Simulation summary

single NO molecule on a free-standing h-BN monolayer containing a ten-atom hole of two fused rings, with one H on each of its 8 rim atoms, the relaxed defect's two sides differ, and one is called the upper, in its physisorption well on the upper side on the way in
functional: r²SCAN+rVV10
intramolecular N-O bond length: 1.158 Å
displacement of the most displaced sheet atom: 0.44 Å
total magnetization: 1 μB